First-principles data

| formula | symmetry | case | theory | remark | result |
|---|---|---|---|---|---|
| A15 Ti3Pt | - | Zn-for-Pt substitution (Zn(Pt)), 1-in-8 replacement | r2SCAN | - | substitution energy E_sub 2.16 eV |
| PdCu4 | C2/m, #12 | - | PBEsol | doubtful: it relaxed to a cell whose proportions differ from the given one's by over 8% | density of electronic states g(E) within roughly 0.2 eV on either side of the Fermi level 0.323 states/eV per atom; GH 55.10 GPa; E_VRH 149.7 GPa; C11 235.9 GPa; C12 135.2 GPa; C13 157.1 GPa |
| Hf5TiN6 | R32, #155 | Zr-for-Hf substitution (Zr(Hf)) (site 1 of 2), 1-in-20 replacement | PBEsol | - | substitution energy E_sub -0.05 eV |
| HfAuIn(001) | Cmcm, #63 | 5.1 Å slab | HSE06 | - | electron work function 3.90 eV |
| WNi3(10-10) | P63/mmc, #194 | 8.7 Å slab | r2SCAN | - | electron work function 4.87 eV |
| VCuGa2 | P4/mmm | neutral Ga-on-V antisite, 32-atom cell, from the pure elements | LDA | doubtful: it includes the strain energy of another functional's geometry | formation energy 2.14 eV |
| ScBi3Se6(010) | P21/m, #11 | 8.0 Å slab | HISS+SOC | - | ionization potential 5.91 eV |
| Ir2Zn2Ga | P4/mbm, #127 | neutral Ir-on-Ga antisite defect (Ir(Ga)), relative to the pure elements, supercell of 30 atoms | PBEsol | - | formation energy 2.23 eV |
| Sc4CS3 | I4/mmm | (100) surface, 5.0 Å film | HSE06 | doubtful: it includes the strain energy of another functional's geometry | surface formation energy 0.63 J/m² |
| CaPtP | P-6m2 | (11-20) surface, 22.1 Å film | r2SCAN+D3(BJ)+SOC | - | density of electronic states g(E) within roughly 0.2 eV on either side of the Fermi level 0.446 states/eV per atom |
| Ta3WRu2 | P4/mmm | - | PET-MAD-S 1.6 (machine-learned potential) | - | GH 87.44 GPa; E_VRH 227.8 GPa; C11 299.4 GPa; C12 156.1 GPa; C13 127.9 GPa; C33 309.2 GPa |
| RhInBi(110) | F-43m, #216 | 20.5 Å slab | r2SCAN | - | surface formation energy 0.76 J/m² |
| magnesium hafnate (MgHfO3) | R-3, #148 | (10-11) face, 17.5 Å slab | PBEsol | - | surface formation energy 1.56 J/m² |
| V2Mo(110) | I4/mmm, #139 | 8.5 Å slab | HSE06 | - | density of electronic states g(E) within roughly 0.2 eV on either side of the Fermi level 0.769 states/eV per atom |
| Ca2AgAl7 | P4mm, #99 | neutral vacant Al site (Va(Al)) (site 4 of 5), relative to the pure elements, supercell of 40 atoms | PBEsol | - | formation energy 1.50 eV |
| Fe2GaSi | P4/mmm, #123 | Zn-for-Si substitution (Zn(Si)), 1-in-8 replacement | BEEF-vdW | - | density of electronic states g(E) within roughly 0.4 eV on either side of the Fermi level 0.895 states/eV per atom; spin polarization ratio near the Fermi energy -25.94 %; maximum spin magnetic moment on a single atom 0.383 Bohr magnetons |
| Cu2ZnO4 | R3m, #160 | Au-for-Zn substitution (Au(Zn)) (6-fold site), 1-in-4 replacement | PBEsol | - | density of electronic states g(E) within roughly 0.4 eV on either side of the Fermi level 0.859 states/eV per atom |
| Cr2ZnC | R-3m, #166 | - | PBEsol | without LO-TO splitting | maximum zone-center phonon frequency (no LO-TO splitting) 728 cm-1 |
| Pb3SnO6 | R-3, #148 | - | PBEsol | - | lowest zone-centre optic mode frequency (negative when imaginary) 69.34 cm-1 |
| RbFeO6I | P312, #149 | - | LDA+U | - | maximum spin magnetic moment on a single atom 3.575 Bohr magnetons |
| RuBiAs(001) | P21/c, #14 | 9.0 Å slab | HSE06 | - | computed band gap 0.00 eV |
| Fe3CoPt4Ni6 | Pm, #6 | - | MACE-MPA-0 (machine-learned potential) | - | mean atomic volume 12.9 Å^3/atom |
| In2AlGa3As4Sb2 | P1, #1 | - | r2SCAN+rVV10 | - | effective mass of electrons 0.05 mₑ |
| Ta3W2Mo3(010) | Immm, #71 | 4.5 Å slab | r2SCAN+SOC | - | electron work function 4.61 eV |
| LaAlTa2O8 | Cm, #8 | neutral vacant Ta site (Va(Ta)) (site 2 of 2), cell size N_atoms = 48 | r2SCANh | - | computed widest band gap in the vicinity of the Fermi level 2.074 eV; computed highest occupied to lowest unoccupied eigenvalue gap 1.570 eV; total spin moment ms of the cell 1 Bohr magnetons; maximum spin magnetic moment on a single atom 0.592 Bohr magnetons |
| Co3PtNi2 | - | (001) slab, roughly 10 angstroms thick | HSE06 | doubtful: the run may have ended in a false, metastable or unconverged electronic or spin state | electron work function 4.33 eV |
| SnSi4C3Ge2 | Imm2, #44 | ultrathin sheet, number of layers: 1 | rev-vdW-DF2 | doubtful | electron work function 4.32 eV |
| SrMgBiI | R-3m, #166 | - | SevenNet-0+D3(BJ) (machine-learned potential) | without LO-TO splitting | maximum zone-center phonon frequency (no LO-TO splitting) 199 cm-1 |
| Hg3Zn3Se2Te4 | Pmm2, #25 | neutral vacant Se site (Va(Se)) (next to 4 Zn), cell size N_atoms = 24 | B3LYP | - | computed widest band gap in the vicinity of the Fermi level 1.398 eV; computed highest occupied to lowest unoccupied eigenvalue gap 1.398 eV |
| Rb2KTlBr4 | P2/m, #10 | - | r2SCAN | - | computed widest band gap in the vicinity of the Fermi level 4.182 eV; computed highest occupied to lowest unoccupied eigenvalue gap 4.182 eV |
| TaW | Fd-3m | (110) surface, 4.5 Å film | r2SCAN | - | density of electronic states g(E) within roughly 0.2 eV on either side of the Fermi level 0.969 states/eV per atom |
| SnGe3 | Cmcm | (001) surface, 8.3 Å film, hydrogen-capped | PBEsol+D3(BJ) | doubtful: it includes the strain energy of another functional's geometry | excess energy per unit surface area vs. the bulk and free H2 molecules 0.563 J/m² |